{"formula": "amorphous In-Ga-Zn oxide (In:Ga:Zn = 2:2:1)", "case": "Zn atom (bonded to 4 O at 1.92 to 2.01 Å), defect-free, quenched sample 7", "xc": "r2SCAN", "remark": "such values missed their lab check; a learned potential made the glass; the sign means little, as η is near 1", "quadrupole coupling C_Q of ⁶⁷Zn [MHz]": -19.8, "field-gradient asymmetry η": 0.94}
{"formula": "amorphous Si3N4 with 4.3 NH2 and 4.3 NH per nm²", "case": "reaction Mo(MeCp)(CO)2(NO) → Mo(MeCp)(CO)(NO)* + CO (Mo(MeCp)(CO)2(NO) = dicarbonyl(methylcyclopentadienyl)(nitrosyl)molybdenum) at a full inhibitor layer of acetylacetone (enol) (bound by Hacac + NH2* → C5H7O2* + NH3; 3.4 per nm²), less one molecule per cell,, 1.16 nm² cell", "xc": "rev-vdW-DF2//r²SCAN+rVV10", "remark": "not checked against measurements; an unconfirmed saddle; its edge-sharing tetrahedra may be unusually reactive; one patch of a glass that a learned potential made; the slab has a lower form", "transition-state energy (relative to the separated reactants) [eV]": 1.81, "activation barrier (from the adsorbed state) [eV]": 2.54, "shift of the transition-state energy by the inhibitor (inhibited less uninhibited surface, each at its best site) [eV]": 1.28}
{"formula": "4H-SiC", "case": "Cd on the C site (Cd_C), 2b site, 4 Si neighbours, mean distance 1.88 Å, μi = μi(elemental phase)", "xc": "rev-vdW-DF2 with HSE06 band edges", "remark": "not converged with the cell's size; not checked against measurements", "formation energy with Fermi level in mid gap [eV]": 9.25, "most stable charge with Fermi level in mid gap [e]": 1}
{"formula": "O-covered Mo(110) (0.50 ML, threefold sites, 2×1)", "case": "O atom (in C5MoO5; bonded to C, and to Mo of the surface; O-C 1.18 Å, O-surface Mo 2.46 Å) of reacted Mo(CO)6 (split into C5MoO5 (on Mo and O) and CO (on Mo)), areal coverage of 0.89 per square nanometer", "xc": "PBEsol ΔSCF on r²SCAN+rVV10 geometries", "remark": "its lab check passed, but had no case like this; other products may be lower", "core-level O 1s binding energy (from the Fermi level, calibrated to one measured line) [eV]": 532.00}
{"formula": "BuSH adsorbed on bare Si(100), with buckled dimers (p(2×2))", "case": "intact molecule, surface coverage 0.85 nm^-2", "xc": "RPBE-D3//r²SCAN+rVV10", "remark": "the same calculation in r2SCAN+rVV10 missed its lab check", "adsorption energy (negative if bound) [eV]": -1.29}
{"formula": "Ta", "sg": "Im-3m", "case": "interstitial C", "xc": "r2SCAN", "remark": "not checked against measurements", "formation energy relative to that of C's most stable site [eV]": 0.00}
{"formula": "amorphous InGaZnO4 (a-InGaZnO4)", "case": "In atom (bonded to 5 O; 3.15 Å from the defect) at an O vacancy holding one H (charge +1; as H on metal; the missing O was bonded to 1 In, 1 Ga and 2 Zn; nearest metals Ga at 1.9 Å, Zn at 2.3 Å, Zn at 2.4 Å, In at 2.5 Å and Zn at 3.2 Å)", "xc": "r2SCAN", "remark": "such values missed their lab check, which had only other elements; a learned potential made the glass", "quadrupole coupling C_Q of ¹¹⁵In [MHz]": 314, "field-gradient asymmetry η": 0.48}
{"formula": "gaseous [LuCl3]2", "xc": "PBE0-D3(BJ)", "shortest Lu-Cl distance (centre to ligand) [Å]": 2.378, "longest Lu-Cl distance (centre to ligand) [Å]": 2.577, "intrinsic atomic orbital charge on the central Lu [e]": 1.07, "Bader charge on the central Lu [e]": 2.10, "distance between the two central atoms [Å]": 3.766}
{"formula": "Cl migration along a Σ3 [1-10](111) symmetric tilt boundary of bcc-W", "xc": "PBEsol", "remark": "the same calculation in r2SCAN missed its lab check", "activation energy including any defect formation (along [1-10]) [eV]": 1.80, "activation energy including any defect formation (along [11-2]) [eV]": 1.80, "activation energy in the easiest direction minus the bulk's [eV]": -2.22, "activation energy in the easiest direction minus the bulk's, plus the segregation energy [eV]": -4.39}
{"formula": "gaseous CF2I2", "case": "name: difluorodiiodomethane", "xc": "ωB97X-D3(BJ)", "zero-point energy [eV]": 0.306, "lowest harmonic wavenumber [cm-1]": 116, "highest harmonic wavenumber [cm-1]": 1147}
{"formula": "rearranged form of α-cristobalite SiO2(101) with NH2", "case": "recoil ejection of O from the surface, PKA: O with 2 O–Si bonds to the surface, depth from topmost atom: 2.29 Å, direction: outward normal, cell: 1.63 nm², temperature: 0 K", "xc": "PBEsol on r²SCAN geometries", "remark": "not checked against measurements", "frozen-atom removal energy (to take neutral O far away with every atom frozen) [eV]": 9.66}
{"formula": "unsupported (10-10) nanosheet of 6 cation layers taken from the wurtzite polymorph of AlN (P6_3mc)", "case": "2 by 1 cell, each surface having taken up 3 HF for every 31 Å²", "xc": "r²SCAN+rVV10", "remark": "not checked against measurements", "effective coordination number in cation layer 1 (counted from the surface, mean of both faces)": 3.9, "effective coordination number in cation layer 2 (counted from the surface, mean of both faces)": 4.0, "effective coordination number in cation layer 3 (counted from the surface, mean of both faces)": 4.0}
{"formula": "clean Cu(111)", "case": "reaction Ru(EtCp)2 → C14H17Ru* + H* (by C-H scission; Ru(EtCp)2 = bis(ethylcyclopentadienyl)ruthenium) at a full inhibitor layer of pivalic acid (bound by tBuCOOH → C5H9O2* + ½ H2; 3.4 per nm²), in-plane cell area 1.48 nm²", "xc": "optB88-vdW//r²SCAN+rVV10", "remark": "not checked against measurements; the inhibitors move aside, over an unknown barrier", "reaction energy (from the separated reactants to the adsorbed products) [eV]": 1.56}
{"formula": "B- and P-doped silica glass with B:P:Si = 3:2:14 (simulated as Si28B6P4O75)", "case": "one Cl2 molecule, in the ring of 6 Si, 1 B, 1 P and 8 O atoms forming one cell's bottleneck, centered 1.83 Å from the closest atom of the undeformed glass, with a closest contact of 2.69 Å between Cl and O", "xc": "r²SCAN on r²SCAN+rVV10 geometries", "remark": "not checked against measurements; the glass is a bond-switching model; a lower path may be missing", "barrier to permeation (highest point of the easiest path through the glass, relative to the free gas) [eV]": 1.88, "barrier to diffusion (highest point of the easiest path through the glass, relative to the lowest site) [eV]": 1.77}
{"formula": "gas-phase dissociative electron attachment e⁻ + Si(NMe2)(OMe) → Si(OMe) + NMe2⁻", "xc": "B2GP-PLYP-D3(BJ)//ωB97X-D3(BJ)", "remark": "not checked against measurements", "thermochemical threshold energy at 0 K [eV]": 3.49}
{"formula": "non-crystalline In-Zn oxide of metal composition In:Zn = 5:1", "case": "O atom (bonded to 3 In; 2.66 Å from the defect) at interstitial H (charge +1; as a hydroxyl; nearest metals Zn at 2.6 Å, In at 2.7 Å, Zn at 2.8 Å, In at 2.9 Å and In at 3.2 Å)", "xc": "HSE06 on r²SCAN geometries", "remark": "such values missed their lab check; a learned potential made the glass", "quadrupole coupling C_Q of ¹⁷O [MHz]": 3.69}
{"formula": "the reaction COOH* → CO* + OH* on Si-terminated CoSi2(111)", "xc": "r²SCAN+rVV10//rev-vdW-DF2", "remark": "not checked against measurements", "reaction energy (each species adsorbed separately) [eV]": -0.81}
{"formula": "gas-phase dissociative ionization e⁻ + SiCl2(PMe3) → SiCl(PMe3) + Cl⁺ + 2 e⁻", "xc": "r²SCAN-D4//ωB97X-D3(BJ)", "remark": "not checked against measurements", "thermochemical threshold energy at 0 K [eV]": 17.16}
{"formula": "O-terminated TiN(111) (1 ML of O on the sites of the next N layer, with H on one third of the O atoms)", "case": "surface Ti atom (bonded to 3 O, and to Cl of the adsorbate; 0.6 Å above the adsorbate-free surface's top heavy atom) beside adsorbed atomic Cl, areal coverage of 1.08 per square nanometer", "xc": "r²SCAN+rVV10", "remark": "an idealized termination; a bond of the surface opens", "shortest bond length Ti-O [Å]": 1.79, "longest bond length Ti-O [Å]": 1.97, "bond length Ti-Cl (to the adsorbate) [Å]": 2.22}
{"formula": "transition state of the gas-phase silylation Si(CH3)3(N(CH3)2) + SiH4 → CH3Si(CH3)2SiH3 + HN(CH3)2", "case": "via the spin-singlet route", "xc": "ωB97X-D3(BJ)", "Si-N distance (breaking bond) [Å]": 1.93, "Si-N Mayer bond order (breaking bond)": 0.68, "H-Si distance (breaking bond) [Å]": 2.36, "H-Si Mayer bond order (breaking bond)": 0.18, "Si-Si distance (forming bond) [Å]": 2.98, "Si-Si Mayer bond order (forming bond)": 0.45}
{"formula": "an extra Mo atom in amorphous SiOCN with 11% H", "case": "charge 0, mean over cells", "xc": "r2SCAN", "remark": "the glass is a bond-switching model", "Bader charge of Mo (at the start of migration) [e]": 1.01, "net spin moment (at the start of migration) [μB]": 4, "distance from Mo to its nearest atom (at the start of migration) [Å]": 1.87, "strain energy of the glass (at the start of migration) [eV]": 4.50}
{"formula": "amorphous multicomponent oxide with In, Ga and Zn cations in a mole ratio of 4:2:3", "case": "In atom (bonded to 6 O at 2.09 to 2.26 Å), quenched sample no. 1, free of defects", "xc": "r²SCAN with semicore states", "remark": "such values missed their lab check, which had only other elements; a learned potential made the glass", "quadrupole coupling C_Q of ¹¹⁵In [MHz]": -67}
{"formula": "W-site Ru in amorphous W39Si23N38", "case": "site-averaged", "xc": "RPBE on r²SCAN geometries", "remark": "not checked against measurements; a learned potential made the glass; sites were chosen for an easy hop of the host's atom", "barrier to hop into a neighbouring W vacancy [eV]": 1.09}
{"formula": "the aqueous cleavage of the Si-C bond of Si(OSiH3)3-CH3 (a cluster model of a low-k organosilicate) by water (helped by NH3)", "case": "3 further explicit waters, etchant at 1 mol/L, associative path", "xc": "PBE0-D3(BJ)/SMD//B3LYP-D4", "remark": "this method missed its lab check", "Gibbs energy of the reactant complex relative to the separated reactants (25 °C) [kJ/mol]": 32.3, "Gibbs energy of the first transition state relative to the separated reactants (Si-O forms and H transfer, 25 °C) [kJ/mol]": 69.9, "Gibbs energy of the intermediate relative to the separated reactants (adduct, 25 °C) [kJ/mol]": 59.3, "Gibbs energy of the second transition state relative to the separated reactants (Si-C breaks and H transfer, 25 °C) [kJ/mol]": 166.7, "Gibbs energy of the product complex relative to the separated reactants (25 °C) [kJ/mol]": -69.7}